Relaxed structures from a DFT study of RuCp2 adsorbed on bare α-Al2O3(1-102)

They can include metastable forms and reference structures, such as a clean host or a free molecule. Learned potentials proposed many of the starting structures, and made any amorphous part.

A slab (Al60C10H10O90Ru), relaxed in r2SCAN+rVV10 with the first 50 atoms held:
171
Lattice="10.7983 0 0 0.6738 11.2722 0 0 0 30" pbc="T T F"
O 1.942 0.214 5
O 6.597 0.615 5
O 8.556 2.468 5
O 2.412 2.869 5
O 4.371 4.723 5
O 9.026 5.123 5
O 10.985 6.977 5
O 4.841 7.378 5
O 6.8 9.231 5
O 0.657 9.632 5
Al 8.32 0.701 5.405
Al 1.066 1.7 5.405
Al 4.136 2.955 5.405
Al 7.68 3.955 5.405
Al 10.749 5.21 5.405
Al 3.495 6.209 5.405
Al 6.565 7.464 5.405
Al 10.109 8.464 5.405
Al 2.38 9.719 5.405
Al 5.924 10.718 5.405
O 10.227 0.906 5.92
O 4.373 1.151 5.92
O 6.042 3.16 5.92
O 10.987 3.405 5.92
O 1.858 5.415 5.92
O 6.802 5.66 5.92
O 8.472 7.669 5.92
O 2.618 7.914 5.92
O 4.287 9.924 5.92
O 9.231 10.169 5.92
Al 2.884 0.315 6.686
Al 6.163 1.457 6.686
Al 9.498 2.569 6.686
Al 1.978 3.712 6.686
Al 5.314 4.824 6.686
Al 8.592 5.966 6.686
Al 1.129 7.078 6.686
Al 4.408 8.221 6.686
Al 7.743 9.333 6.686
Al 11.021 10.475 6.686
O 7.975 1.323 7.135
O 1.775 1.754 7.135
O 3.791 3.577 7.135
O 8.389 4.008 7.135
O 10.404 5.831 7.135
O 4.204 6.263 7.135
O 6.22 8.086 7.135
O 10.818 8.517 7.135
O 2.035 10.34 7.135
O 6.633 10.772 7.135
O 5.487 1.725 8.413
O 10.094 2.151 8.412
O 1.302 3.979 8.412
O 5.909 4.405 8.412
O 7.915 6.233 8.412
O 1.725 6.661 8.411
O 3.731 8.489 8.412
O 8.339 8.915 8.412
O 10.345 10.743 8.412
O 4.154 11.17 8.413
Al 8.592 0.927 8.804
Al 1.106 2.051 8.804
Al 4.408 3.18 8.804
Al 7.718 4.306 8.804
Al 11.022 5.436 8.803
Al 3.534 6.562 8.803
Al 6.836 7.69 8.803
Al 10.148 8.816 8.804
Al 2.654 9.947 8.805
Al 5.962 11.071 8.804
O 7.096 0.096 9.498
O 1.235 0.346 9.501
O 2.912 2.349 9.498
O 7.848 2.6 9.498
O 9.525 4.604 9.497
O 3.663 4.854 9.496
O 5.34 6.859 9.497
O 10.276 7.109 9.497
O 1.157 9.114 9.497
O 6.092 9.363 9.496
Al 3.041 0.644 10.2
Al 6.352 1.769 10.194
Al 9.655 2.897 10.191
Al 2.166 4.022 10.188
Al 5.468 5.152 10.191
Al 8.779 6.276 10.19
Al 1.286 7.408 10.188
Al 4.595 8.533 10.191
Al 7.898 9.66 10.188
Al 11.21 10.787 10.192
O 4.851 0.545 10.585
O 9.455 0.97 10.583
O 0.667 2.795 10.582
O 5.272 3.225 10.585
O 7.277 5.051 10.584
O 1.087 5.48 10.579
O 3.094 7.308 10.582
O 7.701 7.731 10.581
O 9.708 9.562 10.582
O 3.52 9.989 10.585
O 2.383 0.936 11.876
O 6.963 1.381 11.866
O 8.982 3.199 11.858
O 2.786 3.628 11.853
O 4.8 5.452 11.86
O 9.395 5.882 11.861
O 0.614 7.705 11.857
O 5.213 8.134 11.861
O 7.227 9.954 11.855
O 1.032 10.391 11.861
Al 5.446 0.129 12.309
Al 8.773 1.239 12.307
Al 1.268 2.369 12.306
Al 4.593 3.486 12.309
Al 7.87 4.631 12.309
Al 0.408 5.752 12.302
Al 3.689 6.892 12.307
Al 7.023 7.997 12.304
Al 10.307 9.144 12.305
Al 2.848 10.267 12.316
O 10.57 1.545 13.069
O 4.719 1.79 13.094
O 6.381 3.802 13.087
O 0.529 4.052 13.062
O 2.198 6.059 13.068
O 7.147 6.297 13.076
O 8.816 8.306 13.069
O 2.962 8.555 13.075
O 4.636 10.559 13.085
O 9.578 10.807 13.072
Al 6.618 1.995 13.618
Al 9.702 3.249 13.58
Al 2.421 4.256 13.571
Al 5.507 5.505 13.587
Al 9.052 6.502 13.588
Al 1.325 7.761 13.587
Al 4.868 8.757 13.59
Al 7.946 9.999 13.575
Al 0.682 11.013 13.588
Al 3.08 0.994 13.652
O 6.407 0.214 13.977
O 8.351 2.081 13.987
O 2.187 2.492 13.982
O 4.145 4.345 13.987
O 8.817 4.732 13.999
O 10.774 6.591 13.993
O 4.632 6.99 13.997
O 6.593 8.841 13.996
O 11.243 9.244 13.993
O 2.4 11.096 14.004
H 4.875 0.217 15.45
H 4.217 2.884 15.494
H 8.287 0.885 16.197
H 7.81 3.518 16.191
C 4.467 0.777 16.285
C 4.189 2.188 16.319
C 7.702 2.862 17.044
C 7.977 1.458 17.057
C 4.305 0.267 17.611
Ru 5.886 1.775 17.609
C 3.841 2.529 17.661
H 5.129 10.515 17.916
H 3.569 3.513 18.01
C 7.761 0.976 18.381
C 7.309 3.243 18.363
C 3.92 1.348 18.458
H 7.038 4.237 18.682
H 8.563 11.23 18.715
C 7.346 2.078 19.19
H 3.721 1.284 19.517
H 7.107 2.04 20.241
